When Cu8O2SeS (F-43m, #216) is calculated with SevenNet-l3i5 (machine-learned potential) (remark: doubtful: the cell and its end members may not have kept one structure), the enthalpy of mixing ΔH_mix from the P-43m end members Cu4OS and Cu4OSe is 8.899 meV per atom. We ran DFT (PBE) on Cs2Mg2Br3I3 (P-6m2, #187) and found that its calculated band-gap energy is 3.6 eV. When LiMg2Sn (Cm, #8) is calculated with PBE+D3(BJ), the DOS near EF (about ±0.2 eV) is 0.329 states/eV per atom and the average electron speed at the Fermi level is 9.002 10⁵ m/s. We ran DFT (PBEsol) on CoPd(11-20) surface (P-6m2, #187) (slab thickness = 6.6 Å) and found that its mean NN distance is 2.421 Å, its film thickness measured between the outermost atomic centers is 5.454 Å and its smallest interatomic separation is 2.291 Å.